formula & symmetry & case & method & elastic strain energy [meV/atom] & direction-averaged in-plane stress σip (positive for tension) [GPa] \\
\hline
CoNiCu & Imm2, no. 44 & biaxially strained by +1.5% in the (100) plane & EAM (force field) & 4.640 & 4.265 \\